First-principles data

Calculations on the (100) surface of KCa2Si3O8(OH) (space group P-1) with DFT-r2SCAN yield a valence band maximum below the vacuum level of 6.6 eV.
With DFT-r2SCAN, we obtain for CaIrGe2(0 0 1) (space group Immm) a surface energy per unit area of 1.0 J/m^2.
With r2SCAN+rVV10, we obtain for Cu2ZnSiSe4 (space group Pc) an incompressibility of 74 GPa.
Calculations on Mg4Mn5Te3O18 (space group P-1) with r2SCAN+U yield a shear modulus μ of 61 GPa and an E of 158 GPa.